Calculated properties

a Ga dangling bond (backed by three As) with added H near the interface of Al2O3 on In0.5Ga0.5As(110) (0.8 Å into the In0.5Ga0.5As from interface 2, the lower (110) face of In0.5Ga0.5As against Al2O3) was studied in DFT-r2SCAN (remark: one site in one model; a lower structure may be missing; not checked against measurements), where its binding energy (positive if bound) relative to interstitial H 8.0 Å into the In0.5Ga0.5As (Fermi level at the VBM of In0.5Ga0.5As) equals 0.69 eV, its binding energy (positive if bound) relative to interstitial H 8.0 Å into the In0.5Ga0.5As (Fermi level at mid-gap of In0.5Ga0.5As) equals 0.88 eV and its binding energy (positive if bound) relative to interstitial H 8.0 Å into the In0.5Ga0.5As (Fermi level at the CBM of In0.5Ga0.5As) equals 1.07 eV.